Simulation summary

AMSET in r2SCAN run on cubic potassium tantalate, temperature: 300, carriers: electrons, doping: 19 finished: AMSET-predicted Seebeck coefficient α at 300 K for 10¹⁹ cm⁻³ electron doping = -302 μV/K
AMSET in r2SCAN with spin-orbit coupling run on Li2HgSnTe4 (I-42m, #121) finished: AMSET-predicted Seebeck coefficient α at 300 K for 10¹⁹ cm⁻³ electron doping = -178 μV/K
AMSET (r2SCAN's bands fitted to HSE06's, with spin-orbit coupling) run on Ba3Mg4Cd2As6 (P31m, #157), temperature: 300, bands: hse06, carriers: electrons, doping: 19 finished: AMSET-predicted Seebeck coefficient α at 300 K for 10¹⁹ cm⁻³ electron doping = -326 μV/K, (S²σ)_max (n-type, T = 300 K, AMSET) = 52.9 μW/(cm K²), maximum n-type thermoelectric figure of merit at 300 K for an assumed κ_L = 0.85
AMSET without the carriers' screening of phonons (r2SCAN's bands fitted to HSE06's, with spin-orbit coupling) run on sulvanite-type copper vanadium telluride, temperature: 300, bands: hse06, carriers: electrons, doping: 19 finished: AMSET-predicted Seebeck coefficient α at 300 K for 10¹⁹ cm⁻³ electron doping = -428 μV/K, (S²σ)_max (n-type, T = 300 K, AMSET) = 38.1 μW/(cm K²), maximum n-type thermoelectric figure of merit at 300 K for an assumed κ_L = 0.74
AMSET (r2SCAN's bands fitted to HSE06's, with spin-orbit coupling) run on KGaSbH (P3m1, #156), temperature: 300, bands: hse06, carriers: electrons, doping: 19 finished: AMSET-predicted Seebeck coefficient α at 300 K for 10¹⁹ cm⁻³ electron doping = -92 μV/K, (S²σ)_max (n-type, T = 300 K, AMSET) = 7.5 μW/(cm K²), maximum n-type thermoelectric figure of merit at 300 K for an assumed κ_L = 0.19
AMSET (r2SCAN's bands fitted to HSE06's, with spin-orbit coupling) run on Hg3AsS4Cl (P63mc, #186), temperature: 300, bands: hse06, carriers: electrons, doping: 19 finished: AMSET-predicted Seebeck coefficient α at 300 K for 10¹⁹ cm⁻³ electron doping = -213 μV/K, (S²σ)_max (n-type, T = 300 K, AMSET) = 10.4 μW/(cm K²), maximum n-type thermoelectric figure of merit at 300 K for an assumed κ_L = 0.23
AMSET (r2SCAN's bands fitted to HSE06's, with spin-orbit coupling) run on BaMg2Bi2 (P-3m1), temperature: 300, bands: hse06, carriers: electrons, doping: 19 finished: AMSET-predicted Seebeck coefficient α at 300 K for 10¹⁹ cm⁻³ electron doping = -109 μV/K, (S²σ)_max (n-type, T = 300 K, AMSET) = 19.2 μW/(cm K²), maximum n-type thermoelectric figure of merit at 300 K for an assumed κ_L = 0.24
AMSET (r2SCAN's bands fitted to HSE06's, with spin-orbit coupling) run on zincblende cadmium telluride, temperature: 300, bands: hse06, carriers: electrons, doping: 19 finished: AMSET-predicted Seebeck coefficient α at 300 K for 10¹⁹ cm⁻³ electron doping = -74 μV/K, (S²σ)_max (n-type, T = 300 K, AMSET) = 6.4 μW/(cm K²), maximum n-type thermoelectric figure of merit at 300 K for an assumed κ_L = 0.16